Relaxed structures from a DFT study of V at the coincidence interface of Mo(110) with Ti-terminated TiN(111)

They can include metastable forms and reference structures, such as a clean host or a free molecule. Learned potentials proposed many of the starting structures, and made any amorphous part.

A periodic cell (Mo83N39Ti52V), relaxed in r2SCAN with the first 40 atoms held:
175
Lattice="7.2762 2.5725 0 -1.819 12.8626 0 1.4082 1.3979 23.1221" pbc="T T T"
N 3.259 3.461 18.85
N 6.189 3.461 18.849
N 0.016 13.747 18.849
N 1.681 6.017 18.855
N 4.643 6.024 18.851
N 7.595 6.029 18.851
N 3.031 8.578 18.867
N 5.992 8.583 18.862
N 7.358 11.148 18.868
N 1.496 11.155 18.86
N 4.421 11.15 18.865
N 2.935 13.741 18.851
N 5.852 13.734 18.855
Ti 1.846 2.611 20.042
Ti 4.768 2.605 20.049
Ti 3.209 5.189 20.025
Ti 6.176 5.189 20.032
Ti 1.546 7.737 20.031
Ti 4.521 7.745 20.024
Ti 7.502 7.755 20.022
Ti 2.92 10.304 20.05
Ti 5.861 10.306 20.041
Ti -0.001 10.304 20.053
Ti 1.472 12.885 20.053
Ti 4.369 12.88 20.054
Ti 5.852 15.462 20.052
Mo 3.229 3.897 22.427
Mo 5.931 3.897 22.409
Mo 2.426 6.517 22.389
Mo 5.132 6.501 22.402
Mo 7.82 6.482 22.423
Mo 1.534 9.121 22.399
Mo 4.26 9.118 22.399
Mo 6.982 9.105 22.392
Mo 0.562 11.66 22.371
Mo 3.323 11.675 22.378
Mo 6.073 11.687 22.39
Mo -0.437 14.193 22.389
Mo 2.311 14.204 22.375
Mo 5.072 14.217 22.37
Mo 0.954 1.243 1.496
Mo 0.056 3.822 1.526
Mo 2.775 3.821 1.519
Mo 5.5 3.819 1.507
Mo 1.894 6.395 1.51
Mo 4.614 6.396 1.524
Mo 0.979 8.974 1.476
Mo 3.714 8.972 1.483
Mo 6.445 8.969 1.495
Mo 0.051 11.543 1.469
Mo 2.784 11.546 1.467
Mo 5.521 11.548 1.47
Mo 1.865 14.107 1.485
Mo 4.595 14.11 1.476
Mo 1.879 2.535 3.727
Mo 4.604 2.536 3.722
Mo 0.968 5.112 3.729
Mo 3.699 5.11 3.732
Mo 6.428 5.108 3.732
Mo 0.06 7.685 3.713
Mo 2.787 7.687 3.721
Mo 5.514 7.685 3.724
Mo -0.85 10.253 3.704
Mo 1.881 10.255 3.704
Mo 4.61 10.256 3.707
Mo 0.964 12.827 3.709
Mo 3.696 12.827 3.703
Mo 5.51 15.398 3.716
Mo 0.97 8.972 5.938
Mo 0.062 11.543 5.941
Mo 2.794 11.54 5.944
Mo 5.51 11.539 5.944
Mo 4.614 14.113 5.948
Mo 0.973 1.253 5.962
Mo 0.057 3.827 5.962
Mo 2.786 3.826 5.967
Mo 5.517 3.825 5.967
Mo 1.879 6.4 5.952
Mo 4.604 6.4 5.959
Mo 3.705 8.979 5.951
Mo 6.421 8.976 5.955
Mo 1.885 14.114 5.954
Mo 0.033 7.687 8.143
Mo -0.836 10.249 8.148
Mo 1.9 10.258 8.135
V 4.604 10.26 8.121
Mo 1.885 2.536 8.197
Mo 4.62 2.537 8.191
Mo 0.953 5.112 8.187
Mo 3.689 5.11 8.193
Mo 6.425 5.11 8.196
Mo 2.771 7.696 8.162
Mo 5.492 7.698 8.173
Mo 0.987 12.833 8.172
Mo 3.72 12.821 8.157
Mo 5.533 15.403 8.183
Mo 2.839 11.564 10.343
Mo 1.025 1.27 10.408
Mo 2.769 3.815 10.407
Mo 5.536 3.829 10.409
Mo 1.806 6.361 10.382
Mo 4.54 6.364 10.386
Mo 7.285 6.375 10.398
Mo 6.344 8.947 10.371
Mo 0.926 8.965 10.387
Mo 3.642 8.959 10.379
Mo 5.504 11.546 10.357
Mo 0.138 11.58 10.362
Mo 1.963 14.142 10.398
Mo 4.701 14.149 10.379
Ti 1.81 2.598 12.726
Ti 4.705 2.593 12.726
Ti 0.347 5.177 12.729
Ti 3.275 5.177 12.726
Ti 6.185 5.174 12.725
Ti 4.675 7.748 12.738
Ti 1.421 12.873 12.73
Ti 4.357 12.869 12.738
Ti 5.786 15.451 12.727
Ti 1.707 7.744 12.751
Ti 0.039 10.292 12.75
Ti 3.016 10.297 12.753
Ti 6.004 10.305 12.754
N 3.256 1.736 13.929
N 1.776 4.328 13.915
N 4.697 4.321 13.921
N 7.615 4.315 13.925
N 0.226 6.902 13.91
N 3.181 6.905 13.909
N 6.122 6.905 13.911
N 1.574 9.461 13.924
N 4.538 9.469 13.915
N 0.009 12.019 13.929
N 2.945 12.021 13.926
N 5.891 12.026 13.925
N 4.358 14.593 13.929
Ti 3.223 3.463 15.126
Ti 6.149 3.457 15.125
Ti 1.702 6.044 15.13
Ti 4.639 6.043 15.129
Ti 7.571 6.039 15.127
Ti 0.138 8.605 15.136
Ti 3.089 8.611 15.135
Ti 6.036 8.615 15.131
Ti 1.513 11.169 15.129
Ti 4.462 11.172 15.133
Ti -0.02 13.742 15.124
Ti 2.91 13.739 15.123
Ti 5.846 13.738 15.126
N 1.792 2.598 16.384
N 4.72 2.596 16.387
N 3.198 5.17 16.381
N 6.136 5.17 16.381
N 1.63 7.74 16.389
N 4.581 7.741 16.384
N 7.53 7.742 16.381
N 0.066 10.311 16.397
N 3.008 10.312 16.396
N 5.955 10.312 16.393
N 1.477 12.883 16.393
N 4.407 12.883 16.395
N 5.827 15.457 16.39
Ti 1.749 4.311 17.646
Ti 3.122 6.874 17.641
Ti 6.075 6.879 17.642
Ti 1.563 9.437 17.647
Ti 4.503 9.437 17.645
Ti 7.449 9.44 17.642
Ti 5.904 12.012 17.65
Ti 4.694 4.314 17.65
Ti 7.632 4.314 17.653
Ti 0.048 12.02 17.652
Ti 2.974 12.015 17.65
Ti 1.47 14.602 17.654
Ti 4.398 14.598 17.654

A periodic cell (Mo83N39Ti52V), relaxed in r2SCAN with the first 40 atoms held:
175
Lattice="7.2762 2.5725 0 -1.819 12.8626 0 1.4082 1.3979 23.1221" pbc="T T T"
N 3.259 3.461 18.85
N 6.189 3.461 18.849
N 0.016 13.747 18.849
N 1.681 6.017 18.855
N 4.643 6.024 18.851
N 7.595 6.029 18.851
N 3.031 8.578 18.867
N 5.992 8.583 18.862
N 7.358 11.148 18.868
N 1.496 11.155 18.86
N 4.421 11.15 18.865
N 2.935 13.741 18.851
N 5.852 13.734 18.855
Ti 1.846 2.611 20.042
Ti 4.768 2.605 20.049
Ti 3.209 5.189 20.025
Ti 6.176 5.189 20.032
Ti 1.546 7.737 20.031
Ti 4.521 7.745 20.024
Ti 7.502 7.755 20.022
Ti 2.92 10.304 20.05
Ti 5.861 10.306 20.041
Ti -0.001 10.304 20.053
Ti 1.472 12.885 20.053
Ti 4.369 12.88 20.054
Ti 5.852 15.462 20.052
Mo 3.229 3.897 22.427
Mo 5.931 3.897 22.409
Mo 2.426 6.517 22.389
Mo 5.132 6.501 22.402
Mo 7.82 6.482 22.423
Mo 1.534 9.121 22.399
Mo 4.26 9.118 22.399
Mo 6.982 9.105 22.392
Mo 0.562 11.66 22.371
Mo 3.323 11.675 22.378
Mo 6.073 11.687 22.39
Mo -0.437 14.193 22.389
Mo 2.311 14.204 22.375
Mo 5.072 14.217 22.37
Mo 0.952 1.244 1.498
Mo 0.055 3.823 1.527
Mo 2.774 3.821 1.52
Mo 5.499 3.819 1.507
Mo 1.893 6.395 1.511
Mo 4.613 6.395 1.525
Mo 0.979 8.974 1.475
Mo 3.713 8.972 1.482
Mo 6.444 8.969 1.495
Mo 0.05 11.543 1.469
Mo 2.784 11.547 1.467
Mo 5.52 11.548 1.469
Mo 1.863 14.107 1.485
Mo 4.594 14.111 1.475
Mo 1.876 2.537 3.729
Mo 4.601 2.539 3.722
Mo 0.966 5.111 3.729
Mo 3.697 5.109 3.732
Mo 6.428 5.111 3.734
Mo 0.059 7.683 3.712
Mo 2.783 7.682 3.721
Mo 5.513 7.684 3.725
Mo -0.85 10.256 3.7
Mo 1.879 10.255 3.702
Mo 4.608 10.255 3.707
Mo 0.961 12.829 3.708
Mo 3.694 12.829 3.702
Mo 5.508 15.402 3.715
Mo 0.967 8.97 5.937
Mo 3.697 8.969 5.941
Mo 0.058 11.547 5.942
Mo 2.783 11.547 5.937
Mo 5.511 11.545 5.934
Mo 4.609 14.118 5.948
Mo 0.968 1.257 5.962
Mo 0.059 3.834 5.974
Mo 2.775 3.833 5.975
Mo 5.514 3.83 5.966
Mo 1.872 6.391 5.962
Mo 4.603 6.398 5.958
Mo 6.433 8.964 5.955
Mo 1.882 14.119 5.955
Mo 0.045 7.673 8.145
Mo -0.837 10.259 8.148
Mo 1.884 10.256 8.138
Mo 4.601 10.255 8.137
Mo 4.612 2.547 8.192
Mo 1.876 2.553 8.194
V 0.948 5.113 8.184
Mo 3.673 5.109 8.191
Mo 6.426 5.121 8.195
Mo 2.761 7.674 8.16
Mo 5.505 7.683 8.173
Mo 0.979 12.843 8.171
Mo 3.71 12.837 8.162
Mo 5.525 15.412 8.182
Mo 1.016 1.275 10.406
Mo 2.753 3.824 10.399
Mo 5.528 3.833 10.409
Mo 1.799 6.347 10.363
Mo 4.538 6.362 10.386
Mo 7.287 6.379 10.386
Mo 3.64 8.947 10.39
Mo 6.371 8.925 10.373
Mo 0.922 8.963 10.386
Mo 0.126 11.583 10.36
Mo 2.817 11.575 10.354
Mo 5.502 11.555 10.37
Mo 1.952 14.148 10.398
Mo 4.689 14.154 10.38
Ti 1.809 2.596 12.726
Ti 4.705 2.593 12.726
Ti 0.35 5.175 12.728
Ti 3.275 5.177 12.724
Ti 6.186 5.174 12.724
Ti 1.711 7.741 12.745
Ti 4.676 7.749 12.741
Ti 1.423 12.873 12.733
Ti 4.359 12.868 12.742
Ti 5.786 15.451 12.728
Ti 0.043 10.292 12.751
Ti 3.022 10.296 12.755
Ti 6.007 10.305 12.753
N 3.257 1.735 13.929
N 1.777 4.327 13.915
N 4.698 4.321 13.92
N 7.616 4.314 13.925
N 0.229 6.9 13.908
N 3.183 6.904 13.907
N 6.124 6.904 13.91
N 1.576 9.459 13.923
N 4.541 9.467 13.917
N 0.01 12.019 13.93
N 2.946 12.022 13.929
N 5.894 12.026 13.927
N 4.359 14.593 13.93
Ti 3.224 3.462 15.126
Ti 6.15 3.457 15.125
Ti 1.704 6.044 15.128
Ti 4.64 6.042 15.128
Ti 7.572 6.039 15.126
Ti 0.14 8.604 15.136
Ti 3.091 8.61 15.135
Ti 6.039 8.615 15.132
Ti 1.515 11.168 15.13
Ti 4.464 11.171 15.133
Ti -0.019 13.742 15.124
Ti 2.911 13.739 15.124
Ti 5.849 13.738 15.127
N 1.793 2.597 16.384
N 4.72 2.596 16.387
N 3.199 5.169 16.38
N 6.137 5.17 16.381
N 1.632 7.739 16.389
N 4.583 7.74 16.384
N 7.532 7.741 16.381
N 0.067 10.31 16.397
N 3.009 10.311 16.396
N 5.957 10.312 16.393
N 1.478 12.883 16.393
N 4.408 12.883 16.396
N 5.827 15.457 16.39
Ti 1.748 4.311 17.646
Ti 3.123 6.873 17.641
Ti 6.075 6.879 17.642
Ti 1.563 9.437 17.648
Ti 4.503 9.437 17.645
Ti 7.449 9.44 17.642
Ti 5.904 12.012 17.649
Ti 4.694 4.313 17.65
Ti 7.633 4.314 17.654
Ti 0.048 12.02 17.652
Ti 2.974 12.015 17.651
Ti 1.47 14.602 17.654
Ti 4.398 14.598 17.653

A periodic cell (Mo83N39Ti52V), relaxed in r2SCAN with the first 40 atoms held:
175
Lattice="7.2762 2.5725 0 -1.819 12.8626 0 1.4082 1.3979 23.1221" pbc="T T T"
N 3.259 3.461 18.85
N 6.189 3.461 18.849
N 0.016 13.747 18.849
N 1.681 6.017 18.855
N 4.643 6.024 18.851
N 7.595 6.029 18.851
N 3.031 8.578 18.867
N 5.992 8.583 18.862
N 7.358 11.148 18.868
N 1.496 11.155 18.86
N 4.421 11.15 18.865
N 2.935 13.741 18.851
N 5.852 13.734 18.855
Ti 1.846 2.611 20.042
Ti 4.768 2.605 20.049
Ti 3.209 5.189 20.025
Ti 6.176 5.189 20.032
Ti 1.546 7.737 20.031
Ti 4.521 7.745 20.024
Ti 7.502 7.755 20.022
Ti 2.92 10.304 20.05
Ti 5.861 10.306 20.041
Ti -0.001 10.304 20.053
Ti 1.472 12.885 20.053
Ti 4.369 12.88 20.054
Ti 5.852 15.462 20.052
Mo 3.229 3.897 22.427
Mo 5.931 3.897 22.409
Mo 2.426 6.517 22.389
Mo 5.132 6.501 22.402
Mo 7.82 6.482 22.423
Mo 1.534 9.121 22.399
Mo 4.26 9.118 22.399
Mo 6.982 9.105 22.392
Mo 0.562 11.66 22.371
Mo 3.323 11.675 22.378
Mo 6.073 11.687 22.39
Mo -0.437 14.193 22.389
Mo 2.311 14.204 22.375
Mo 5.072 14.217 22.37
Mo 0.954 1.244 1.496
Mo 0.056 3.824 1.527
Mo 2.775 3.821 1.519
Mo 5.501 3.819 1.507
Mo 1.895 6.395 1.511
Mo 4.614 6.395 1.523
Mo 0.98 8.974 1.475
Mo 3.714 8.971 1.484
Mo 6.445 8.969 1.496
Mo 0.051 11.542 1.47
Mo 2.785 11.547 1.466
Mo 5.521 11.548 1.469
Mo 1.865 14.107 1.485
Mo 4.595 14.111 1.475
Mo 1.879 2.536 3.728
Mo 4.604 2.537 3.721
Mo 0.969 5.112 3.729
Mo 3.7 5.11 3.732
Mo 6.429 5.109 3.732
Mo 0.061 7.684 3.712
Mo 2.787 7.685 3.718
Mo 5.516 7.687 3.727
Mo -0.848 10.254 3.701
Mo 1.881 10.253 3.706
Mo 4.611 10.256 3.707
Mo 0.965 12.827 3.709
Mo 3.696 12.827 3.703
Mo 5.511 15.4 3.715
Mo 0.965 8.965 5.946
Mo 3.702 8.971 5.942
Mo 0.063 11.543 5.942
Mo 2.788 11.544 5.936
Mo 5.523 11.541 5.943
Mo 4.613 14.115 5.947
Mo 0.974 1.253 5.963
Mo 0.056 3.829 5.963
Mo 2.787 3.828 5.966
Mo 5.518 3.826 5.966
Mo 1.873 6.404 5.96
Mo 4.606 6.401 5.958
Mo 6.435 8.978 5.956
Mo 1.886 14.116 5.955
V 0.046 7.687 8.131
Mo -0.828 10.246 8.146
Mo 1.887 10.248 8.138
Mo 4.618 10.258 8.133
Mo 1.885 2.54 8.196
Mo 4.62 2.541 8.192
Mo 0.95 5.123 8.183
Mo 3.689 5.111 8.193
Mo 6.426 5.111 8.196
Mo 2.757 7.687 8.159
Mo 5.502 7.695 8.175
Mo 0.988 12.834 8.172
Mo 3.718 12.832 8.161
Mo 5.534 15.404 8.183
Mo 1.025 1.271 10.407
Mo 2.767 3.818 10.407
Mo 5.535 3.83 10.41
Mo 1.794 6.369 10.371
Mo 4.54 6.365 10.388
Mo 7.286 6.375 10.397
Mo 3.643 8.95 10.389
Mo 6.364 8.945 10.372
Mo 0.925 8.955 10.374
Mo 5.525 11.546 10.357
Mo 0.139 11.58 10.36
Mo 2.831 11.573 10.354
Mo 1.962 14.145 10.399
Mo 4.702 14.15 10.381
Ti 1.809 2.598 12.726
Ti 4.705 2.594 12.727
Ti 0.347 5.177 12.729
Ti 3.274 5.178 12.725
Ti 6.185 5.175 12.725
Ti 1.707 7.743 12.749
Ti 4.674 7.748 12.74
Ti 0.039 10.293 12.747
Ti 1.422 12.874 12.732
Ti 4.355 12.868 12.739
Ti 5.786 15.451 12.727
Ti 3.017 10.296 12.755
Ti 6.003 10.306 12.753
N 3.256 1.736 13.929
N 1.775 4.328 13.915
N 4.697 4.322 13.921
N 7.615 4.315 13.925
N 0.226 6.902 13.909
N 3.18 6.905 13.909
N 6.123 6.904 13.911
N 1.572 9.46 13.923
N 4.538 9.468 13.917
N 0.008 12.019 13.929
N 2.944 12.022 13.928
N 5.891 12.026 13.924
N 4.358 14.594 13.93
Ti 3.223 3.463 15.126
Ti 6.148 3.458 15.125
Ti 1.702 6.044 15.129
Ti 4.639 6.043 15.128
Ti 7.571 6.039 15.127
Ti 0.137 8.605 15.135
Ti 3.089 8.611 15.136
Ti 6.036 8.616 15.132
Ti 1.513 11.168 15.129
Ti 4.461 11.172 15.133
Ti -0.02 13.742 15.124
Ti 2.91 13.739 15.124
Ti 5.846 13.738 15.125
N 1.792 2.597 16.383
N 4.72 2.596 16.387
N 3.198 5.17 16.381
N 6.136 5.17 16.381
N 1.63 7.74 16.389
N 4.581 7.741 16.384
N 7.53 7.742 16.381
N 0.066 10.311 16.396
N 3.008 10.312 16.396
N 5.955 10.312 16.393
N 1.477 12.883 16.393
N 4.407 12.883 16.395
N 5.827 15.457 16.39
Ti 1.748 4.311 17.646
Ti 3.122 6.874 17.641
Ti 6.075 6.879 17.642
Ti 1.563 9.437 17.648
Ti 4.503 9.437 17.645
Ti 7.449 9.44 17.643
Ti 5.904 12.012 17.649
Ti 4.693 4.314 17.65
Ti 7.632 4.314 17.654
Ti 0.048 12.02 17.652
Ti 2.974 12.015 17.651
Ti 1.47 14.602 17.654
Ti 4.398 14.598 17.653

A periodic cell (Mo83N39Ti52V), relaxed in r2SCAN with the first 40 atoms held:
175
Lattice="7.2762 2.5725 0 -1.819 12.8626 0 1.4082 1.3979 23.1221" pbc="T T T"
N 3.259 3.461 18.85
N 6.189 3.461 18.849
N 0.016 13.747 18.849
N 1.681 6.017 18.855
N 4.643 6.024 18.851
N 7.595 6.029 18.851
N 3.031 8.578 18.867
N 5.992 8.583 18.862
N 7.358 11.148 18.868
N 1.496 11.155 18.86
N 4.421 11.15 18.865
N 2.935 13.741 18.851
N 5.852 13.734 18.855
Ti 1.846 2.611 20.042
Ti 4.768 2.605 20.049
Ti 3.209 5.189 20.025
Ti 6.176 5.189 20.032
Ti 1.546 7.737 20.031
Ti 4.521 7.745 20.024
Ti 7.502 7.755 20.022
Ti 2.92 10.304 20.05
Ti 5.861 10.306 20.041
Ti -0.001 10.304 20.053
Ti 1.472 12.885 20.053
Ti 4.369 12.88 20.054
Ti 5.852 15.462 20.052
Mo 3.229 3.897 22.427
Mo 5.931 3.897 22.409
Mo 2.426 6.517 22.389
Mo 5.132 6.501 22.402
Mo 7.82 6.482 22.423
Mo 1.534 9.121 22.399
Mo 4.26 9.118 22.399
Mo 6.982 9.105 22.392
Mo 0.562 11.66 22.371
Mo 3.323 11.675 22.378
Mo 6.073 11.687 22.39
Mo -0.437 14.193 22.389
Mo 2.311 14.204 22.375
Mo 5.072 14.217 22.37
Mo 0.952 1.244 1.496
Mo 0.055 3.823 1.526
Mo 2.773 3.821 1.519
Mo 5.499 3.819 1.508
Mo 1.893 6.395 1.512
Mo 4.613 6.395 1.524
Mo 0.979 8.974 1.474
Mo 3.713 8.972 1.482
Mo 6.444 8.969 1.496
Mo 0.05 11.543 1.469
Mo 2.784 11.547 1.467
Mo 5.519 11.547 1.47
Mo 1.864 14.107 1.486
Mo 4.594 14.111 1.475
Mo 1.876 2.537 3.728
Mo 4.601 2.538 3.722
Mo 0.966 5.111 3.729
Mo 3.698 5.112 3.734
Mo 6.426 5.109 3.732
Mo 0.057 7.682 3.715
Mo 2.784 7.684 3.719
Mo 5.512 7.684 3.724
Mo -0.851 10.255 3.7
Mo 1.879 10.254 3.703
Mo 4.608 10.255 3.707
Mo 0.961 12.829 3.707
Mo 3.694 12.828 3.702
Mo 5.508 15.401 3.715
Mo 0.966 8.97 5.937
Mo 3.704 8.965 5.95
Mo 0.057 11.546 5.942
Mo 2.783 11.545 5.936
Mo 5.512 11.543 5.935
Mo 4.609 14.118 5.949
Mo 0.97 1.256 5.961
Mo 0.046 3.833 5.971
Mo 2.782 3.83 5.966
Mo 5.512 3.829 5.966
Mo 1.876 6.398 5.953
Mo 4.607 6.406 5.969
Mo 6.421 8.963 5.956
Mo 1.882 14.117 5.955
Mo 0.038 7.675 8.146
Mo 4.603 10.244 8.136
Mo -0.838 10.258 8.148
Mo 1.883 10.255 8.138
Mo 1.879 2.543 8.196
Mo 4.612 2.546 8.191
Mo 0.937 5.111 8.184
Mo 3.689 5.12 8.192
Mo 6.416 5.122 8.194
Mo 2.775 7.685 8.159
V 5.49 7.687 8.17
Mo 0.98 12.838 8.172
Mo 3.712 12.833 8.16
Mo 5.525 15.412 8.182
Mo 1.016 1.274 10.408
Mo 2.762 3.818 10.407
Mo 5.528 3.833 10.409
Mo 1.804 6.357 10.38
Mo 4.539 6.368 10.376
Mo 7.269 6.382 10.39
Mo 3.649 8.938 10.379
Mo 6.349 8.924 10.366
Mo 0.923 8.962 10.389
Mo 0.126 11.582 10.36
Mo 2.818 11.572 10.354
Mo 5.501 11.553 10.369
Mo 1.953 14.146 10.398
Mo 4.69 14.154 10.379
Ti 1.809 2.598 12.725
Ti 4.705 2.593 12.726
Ti 0.349 5.176 12.729
Ti 3.276 5.177 12.725
Ti 6.186 5.173 12.725
Ti 4.679 7.746 12.737
Ti 1.423 12.873 12.733
Ti 4.36 12.868 12.741
Ti 5.786 15.451 12.728
Ti 1.71 7.744 12.751
Ti 0.044 10.292 12.751
Ti 3.023 10.296 12.753
Ti 6.01 10.304 12.75
N 3.257 1.735 13.929
N 1.777 4.327 13.915
N 4.698 4.321 13.921
N 7.616 4.314 13.926
N 0.23 6.9 13.909
N 3.184 6.904 13.908
N 6.124 6.903 13.911
N 1.577 9.461 13.924
N 4.542 9.467 13.913
N 0.01 12.019 13.93
N 2.947 12.021 13.928
N 5.895 12.025 13.926
N 4.359 14.593 13.93
Ti 3.224 3.462 15.126
Ti 6.149 3.457 15.125
Ti 1.704 6.043 15.13
Ti 4.641 6.042 15.127
Ti 7.573 6.038 15.127
Ti 0.14 8.604 15.136
Ti 3.092 8.611 15.135
Ti 6.038 8.615 15.131
Ti 1.516 11.168 15.13
Ti 4.464 11.171 15.133
Ti -0.019 13.742 15.124
Ti 2.912 13.739 15.124
Ti 5.849 13.738 15.126
N 1.793 2.597 16.384
N 4.721 2.596 16.387
N 3.199 5.169 16.38
N 6.137 5.17 16.381
N 1.632 7.74 16.389
N 4.583 7.74 16.384
N 7.531 7.741 16.381
N 0.068 10.31 16.397
N 3.01 10.311 16.396
N 5.957 10.312 16.393
N 1.478 12.883 16.393
N 4.408 12.882 16.396
N 5.827 15.457 16.39
Ti 1.749 4.311 17.647
Ti 3.123 6.873 17.641
Ti 6.075 6.879 17.642
Ti 1.563 9.437 17.648
Ti 4.503 9.437 17.645
Ti 7.449 9.44 17.643
Ti 5.904 12.012 17.649
Ti 4.694 4.313 17.651
Ti 7.633 4.314 17.653
Ti 0.048 12.02 17.652
Ti 2.975 12.015 17.651
Ti 1.47 14.602 17.654
Ti 4.398 14.598 17.653

A periodic cell (Mo83N39Ti52V), relaxed in r2SCAN with the first 40 atoms held:
175
Lattice="7.2762 2.5725 0 -1.819 12.8626 0 1.4082 1.3979 23.1221" pbc="T T T"
N 3.259 3.461 18.85
N 6.189 3.461 18.849
N 0.016 13.747 18.849
N 1.681 6.017 18.855
N 4.643 6.024 18.851
N 7.595 6.029 18.851
N 3.031 8.578 18.867
N 5.992 8.583 18.862
N 7.358 11.148 18.868
N 1.496 11.155 18.86
N 4.421 11.15 18.865
N 2.935 13.741 18.851
N 5.852 13.734 18.855
Ti 1.846 2.611 20.042
Ti 4.768 2.605 20.049
Ti 3.209 5.189 20.025
Ti 6.176 5.189 20.032
Ti 1.546 7.737 20.031
Ti 4.521 7.745 20.024
Ti 7.502 7.755 20.022
Ti 2.92 10.304 20.05
Ti 5.861 10.306 20.041
Ti -0.001 10.304 20.053
Ti 1.472 12.885 20.053
Ti 4.369 12.88 20.054
Ti 5.852 15.462 20.052
Mo 3.229 3.897 22.427
Mo 5.931 3.897 22.409
Mo 2.426 6.517 22.389
Mo 5.132 6.501 22.402
Mo 7.82 6.482 22.423
Mo 1.534 9.121 22.399
Mo 4.26 9.118 22.399
Mo 6.982 9.105 22.392
Mo 0.562 11.66 22.371
Mo 3.323 11.675 22.378
Mo 6.073 11.687 22.39
Mo -0.437 14.193 22.389
Mo 2.311 14.204 22.375
Mo 5.072 14.217 22.37
Mo 0.953 1.244 1.496
Mo 0.055 3.823 1.526
Mo 2.775 3.822 1.52
Mo 5.5 3.819 1.507
Mo 1.894 6.395 1.511
Mo 4.614 6.396 1.523
Mo 0.98 8.974 1.474
Mo 3.714 8.972 1.483
Mo 6.444 8.969 1.497
Mo 0.051 11.543 1.469
Mo 2.785 11.546 1.468
Mo 5.521 11.548 1.468
Mo 1.864 14.107 1.485
Mo 4.594 14.111 1.475
Mo 1.878 2.537 3.728
Mo 4.602 2.537 3.722
Mo 0.969 5.113 3.731
Mo 3.698 5.11 3.732
Mo 6.428 5.109 3.732
Mo 0.06 7.684 3.713
Mo 2.786 7.685 3.719
Mo 5.514 7.685 3.724
Mo -0.85 10.254 3.701
Mo 1.881 10.254 3.703
Mo 4.608 10.254 3.71
Mo 0.963 12.828 3.708
Mo 3.695 12.827 3.703
Mo 5.509 15.401 3.714
Mo 0.975 8.966 5.945
Mo 6.428 8.97 5.947
Mo 0.06 11.544 5.941
Mo 2.786 11.544 5.937
Mo 5.514 11.544 5.935
Mo 4.611 14.117 5.948
Mo 0.972 1.254 5.962
Mo 0.055 3.829 5.963
Mo 2.784 3.829 5.967
Mo 5.516 3.828 5.966
Mo 1.883 6.406 5.963
Mo 4.597 6.405 5.966
Mo 3.694 8.963 5.95
Mo 1.884 14.116 5.956
Mo 0.056 7.686 8.143
Mo 1.889 10.245 8.137
Mo 4.6 10.247 8.136
Mo -0.834 10.257 8.149
Mo 1.882 2.541 8.195
Mo 4.616 2.545 8.191
Mo 0.956 5.121 8.186
Mo 3.683 5.122 8.19
Mo 6.422 5.112 8.197
V 2.764 7.688 8.15
Mo 5.483 7.686 8.174
Mo 0.985 12.834 8.171
Mo 3.715 12.833 8.161
Mo 5.529 15.408 8.183
Mo 1.021 1.271 10.408
Mo 2.765 3.818 10.406
Mo 5.531 3.833 10.41
Mo 1.809 6.366 10.37
Mo 4.526 6.372 10.379
Mo 7.283 6.376 10.399
Mo 3.635 8.939 10.375
Mo 6.36 8.936 10.382
Mo 0.94 8.955 10.376
Mo 0.134 11.581 10.361
Mo 2.824 11.572 10.352
Mo 5.508 11.554 10.371
Mo 1.958 14.146 10.397
Mo 4.695 14.153 10.381
Ti 1.809 2.598 12.726
Ti 4.705 2.593 12.726
Ti 0.347 5.177 12.73
Ti 3.274 5.177 12.726
Ti 6.185 5.175 12.724
Ti 1.709 7.743 12.748
Ti 4.675 7.747 12.739
Ti 0.04 10.293 12.749
Ti 1.422 12.874 12.732
Ti 4.358 12.868 12.742
Ti 5.786 15.451 12.728
Ti 3.02 10.296 12.751
Ti 6.004 10.306 12.756
N 3.257 1.736 13.929
N 1.776 4.327 13.916
N 4.697 4.321 13.921
N 7.615 4.315 13.926
N 0.228 6.901 13.91
N 3.182 6.905 13.908
N 6.122 6.904 13.911
N 1.574 9.46 13.921
N 4.54 9.467 13.915
N 0.009 12.019 13.929
N 2.945 12.021 13.927
N 5.893 12.027 13.928
N 4.358 14.593 13.93
Ti 3.223 3.462 15.126
Ti 6.149 3.457 15.125
Ti 1.703 6.044 15.129
Ti 4.64 6.042 15.128
Ti 7.571 6.039 15.127
Ti 0.139 8.605 15.136
Ti 3.089 8.611 15.134
Ti 6.037 8.615 15.133
Ti 1.514 11.168 15.129
Ti 4.462 11.172 15.133
Ti -0.019 13.742 15.124
Ti 2.911 13.739 15.124
Ti 5.848 13.739 15.126
N 1.792 2.597 16.384
N 4.72 2.596 16.387
N 3.198 5.17 16.381
N 6.137 5.17 16.381
N 1.631 7.74 16.389
N 4.582 7.741 16.384
N 7.531 7.741 16.381
N 0.067 10.311 16.397
N 3.009 10.311 16.396
N 5.956 10.312 16.394
N 1.477 12.883 16.393
N 4.407 12.883 16.396
N 5.827 15.457 16.39
Ti 1.748 4.311 17.646
Ti 3.123 6.873 17.641
Ti 6.075 6.879 17.642
Ti 1.563 9.437 17.648
Ti 4.503 9.437 17.645
Ti 7.449 9.44 17.642
Ti 5.904 12.012 17.649
Ti 4.693 4.314 17.65
Ti 7.632 4.314 17.653
Ti 0.048 12.02 17.652
Ti 2.974 12.015 17.651
Ti 1.47 14.602 17.654
Ti 4.398 14.598 17.654
